DFT results

Crystal  Symmetry  Case  Method  Result
hexagonal molybdenum mononitride  P63/mmc  -  DFT-r2SCAN  phonon cutoff energy 76 meV
LuAuSi  P-6m2  -  HSE06+SOC  σaa/τ at zero doping and T = 300 K 98 ×10¹⁸ per Ω m s; σaa/τ at zero doping and T = 600 K 100 ×10¹⁸ per Ω m s; σaa/τ at zero doping and T = 900 K 100 ×10¹⁸ per Ω m s; undoped electrical conductivity over relaxation time along the c axis at 300 K 59 ×10¹⁸ per Ω m s; undoped electrical conductivity over relaxation time along the c axis at 600 K 60 ×10¹⁸ per Ω m s; undoped electrical conductivity over relaxation time along the c axis at 900 K 62 ×10¹⁸ per Ω m s
cubic thallium palladium oxide TlPd3O4  Fm-3m  conduction-band electrons  HSE06+SOC  thermopower S with 1e+18 carriers/cm³ at 600 K -523 μV K⁻¹; thermopower S with 1e+19 carriers/cm³ at 600 K -328 μV K⁻¹; thermopower S with 1e+20 carriers/cm³ at 600 K -150 μV K⁻¹; thermopower S with 1e+21 carriers/cm³ at 600 K -42 μV K⁻¹
Zn8TeSe7  F-43m  -  DFT-r2SCAN  average linear thermal expansion coefficient at 1000 K 8.9 ×10⁻⁶ K⁻¹; average linear thermal expansion coefficient at 1300 K 8.9 ×10⁻⁶ K⁻¹